2H-WTe2 (P63/mmc) / GGA-PBE / average electron effective mass: 0.42 m_e
CrSbO$_{4}$ (chromium antimonate) (#63) / SCAN (remark: not the ground state; doubtful) / average electron effective mass: 0.41 m_e
ordered Cd$_{0.25}$Zn$_{0.75}$S (#156) / GGA-PBE / average electron effective mass: 0.16 m_e
cubic perovskite CaSnO3 (Pm-3m) / RPBE / average electron effective mass: 0.16 m_e